formula, case, functional, remark, TS Ru···C distance (bond cleavage) [Å], "q_ads(TS), net Bader charge [e]", ZPE difference between transition state and initial state [eV]
RuCl2(CO)(ads) → RuCl2(ads) + CO(ads) on mixed-terminated (Al/Ru) RuAl(110), -, rev-vdW-DF2, the saddle has no imaginary mode on a rigid slab; the saddle is mainly another motion than the bond's breaking, 2.96, -1.82, 0.00
reaction Ru(PhEt)(chd)* → Ru(chd)* + PhEt* on Ru(10-15) precovered with 1.2 PhEt per nm², "1.69 nm² cell, PhEt: ethylbenzene, chd: 1,3-cyclohexadiene", rev-vdW-DF2, the saddle has no imaginary mode on a rigid slab, 3.30, -0.79, -0.01